Simulation summary

dipotassium disilicate (space group Cc, #9) was studied in r2SCAN+rVV10, where its enthalpy of formation equals -2.77 eV per atom. When it is measured, the formation enthalpy is -2508.7 kJ/mol (monoclinic, 298 K).